1. MoTiSi2(110) surface (space group No. 11), 9.2 Å film: DFT-PBEsol avg. NN distance rNN 2.452 Å, film thickness (nucleus to nucleus) 7.727 Å, shortest nearest-neighbor distance 2.371 Å
2. MoZrN2 (space group No. 187), neutral Mo on the Zr site, 36-atom cell: DFT-PBEsol average outward relaxation of the first-neighbor shell around the defect -0.047 Å, largest atomic shift in the host crystal 0.052 Å
3. AlRu2Ta(110) surface (space group No. 123), 8.7 Å film: DFT (LDA) density of electronic states g(E) within roughly 0.2 eV on either side of the Fermi level 0.589 states/eV per atom
4. ScHO2 (space group No. 36), 2D sheet, 2 layers: vdW-DF-cx calculated Eg (direct) 4.534 eV
5. YB2C2 (space group No. 127): DFT-r2SCAN density of electronic states g(E) within roughly 0.4 eV on either side of the Fermi level 0.166 states/eV per atom
6. MnNiAl (space group P63/mmc), (11-20) surface, 4.1 Å film: DFT-PBE total magnetic moment per atom 1.23 μ_B/atom
7. rock salt magnesium selenide: SCAN effective mass of electrons 0.30 mₑ
8. PtPdSi2 (space group Pmn21), (100) surface, 7.1 Å film: rev-vdW-DF2 surface energy per unit area 1.69 J/m2